Simulation summary

| formula | symmetry | case | lab value | method | remark | result |
|---|---|---|---|---|---|---|
| cubic MgTe | Fm-3m | (110) facet, thickness t = 8.4 Å | - | DFT (PBEsol) | - | ionization energy 4.83 eV |
| rock-salt CsH | - | - | band gap = 4.4 eV (at zero pressure) | HSE06@PBE | - | computed widest gap near the Fermi level 3.169 eV; computed gap between filled and empty levels 3.169 eV |
| orthorhombic ordered Mg0.2Hg0.6Zn0.2Te | Imm2 | (100) facet, thickness t = 6.8 Å | - | r2SCAN meta-GGA | - | ionization energy 5.16 eV |
| cubic WAu3 | Fm-3m | - | - | TPSS | doubtful | density of states within about 0.4 eV of the Fermi level 0.864 states/eV per atom |
| orthorhombic TiTaAl4 | Amm2 | (010) facet, thickness t = 7.8 Å | - | r2SCAN meta-GGA | - | density of states within about 0.2 eV of the Fermi level 0.459 states/eV per atom |
| orthorhombic Ni3Fe | Pmmn | (100) facet, thickness t = 4.1 Å | - | DFT (PBE) | - | magnetic moment 1.24 μB per atom |
| tetragonal Si2GeC | P-4m2 | - | - | DFT (PBEsol) | - | volume 14.9 Å³ per atom |
| rhombohedral RuIr2NiAl4 | R-3m | (10-10) facet, thickness t = 3.6 Å | - | DFT (PBEsol) | - | density of states within about 0.2 eV of the Fermi level 0.692 states/eV per atom |
| A7 Sb | - | (0001) facet, thickness t = 14.7 Å | Sb (R-3m): work function = 4.55 eV (polycrystal, preferred literature value) | DFT (PBEsol) | - | work function 4.25 eV |
| cubic CsRbNiF6 | F-43m | Rb-site Sr (Sr_Rb), 1/4 substitution | - | DFT (PBEsol) | - | substitution energy -3.39 eV |
| orthorhombic TiVO4 | Cmmm | neutral B interstitial (B_i), supercell size: 24 atoms, reference: pure elements | - | DFT-LDA | - | formation energy -1.68 eV |
| monoclinic AgCu | C2/m | (001) facet, thickness t = 12.9 Å | - | r2SCAN meta-GGA | - | mean distance to the nearest neighbour 2.572 Å; distance between the film's outermost nuclei 11.32 Å; shortest distance between two atoms 2.473 Å |
| monoclinic Ba2LaNbO6 | C2/m | (010) facet, thickness t = 12.3 Å | - | DFT (PBE) | - | computed smallest direct gap 2.507 eV |
| ZnTe | - | - | band gap = 2.25 eV (sphalerite, at Γ) | HSE06@PBE | - | computed smallest direct gap 2.083 eV |
| orthorhombic ordered In0.75Ga0.25Sb | Amm2 | - | - | r2SCAN+D3(BJ) | - | volume 32.8 Å³ per atom |
| orthorhombic K2MnS2 | Ibam | K-site Ba (Ba_K), dopant: Ba, 12.5% | - | DFT (PBEsol) | - | net spin moment of the cell 19 μB; largest spin moment on one atom 3.916 μB |
| orthorhombic BiSeCl | Pnma | neutral missing Se atom (v_Se), 24 atoms/cell | - | DFT (PBEsol) | - | mean outward shift of the defect site's first shell of neighbours -0.164 Å; largest shift of a host atom 0.385 Å |
| monoclinic ZrTa7C8 | P2/m | - | - | MACE-MPA-0 (machine-learned potential) | - | formation energy -0.69 eV per atom |
| Ru | - | (10-10) facet, thickness t = 7.0 Å | - | DFT (PBEsol) | doubtful: it includes the strain energy of another functional's geometry | surface energy 3.36 J/m² |
| trigonal HfZr2S5Se | P3m1 | Se-site As (As_Se), 1/4 substitution | - | PBE+D3(BJ) | doubtful: the moment doesn't fit the electron count, so bands are partly filled on this k-mesh | net spin moment of the cell 0.552 μB; largest spin moment on one atom 0.100 μB |
| Ga3AsSb2 | I-4m2 | (100) surface, 8.5 Å film | - | SCAN | - | electron affinity 4.16 eV |
| monoclinic HfZr5N6 | C2/m | (010) facet, thickness t = 14.5 Å | - | DFT (PBE) | - | computed band gap 0.00 eV |
| tetragonal ordered Hf0.4Ti0.6N | I4/mmm | - | - | RPBE+U | - | density of states within about 0.4 eV of the Fermi level 0.372 states/eV per atom |
| tetragonal ZrCd2 | I4/mmm | (110) facet, thickness t = 4.4 Å | - | DFT (PBEsol) | - | density of states within about 0.2 eV of the Fermi level 1.337 states/eV per atom |
| L21 MnRh2Ge | - | (110) facet, thickness t = 8.5 Å | - | PW91 | - | work function 4.48 eV |
| monoclinic ordered HfTa0.5Nb0.5C2 | C2/m | Hf-site Y (Y_Hf) (site 3 of 3), dopant: Y, 25% | - | r2SCAN meta-GGA | - | lattice constant a 21.42 Å; lattice constant b 3.234 Å; lattice constant c 5.616 Å; mean distance from the doped site to its 6 nearest neighbours 2.415 Å; change in volume per atom 2.894 % |
| trigonal Ga2AlP2As | P3m1 | P-site Si (Si_P) (next to 3 Al and 1 Ga), 1/8 substitution | - | DFT (PBEsol) | doubtful: it includes the strain energy of another functional's geometry | substitution energy 2.17 eV |
| orthorhombic CSi7 | Pmm2 | C-site In (In_C), 1/4 substitution | - | r2SCAN meta-GGA | - | lattice constant a 3.725 Å; lattice constant b 7.468 Å; lattice constant c 5.237 Å; mean distance from the doped site to its 4 nearest neighbours 2.541 Å; change in volume per atom 5.300 % |
| rhombohedral PbSiCS | R3m | isolated sheet, 2L | - | r2SCAN meta-GGA | doubtful | electron affinity 3.72 eV |
| cubic Cs6TeSF2 | Fm-3m | - | - | RPBE | doubtful: the cell and its end members may not have kept one structure | energy of mixing from Cs3TeF and Cs3SF in the Pm-3m structure 6.286 meV/atom |
| cubic ordered Sn0.875Si0.125 | P-43m | neutral antisite Sn on the Si sublattice (Sn_Si), Sn-rich case, periodic cell with 32 atoms | - | SevenNet-0+D3(BJ) (machine-learned potential) | - | formation energy 0.04 eV |
| monoclinic HfSnC2 | Cm | - | - | PET-MAD-S 1.6 (machine-learned potential) | - | bulk modulus 147 GPa |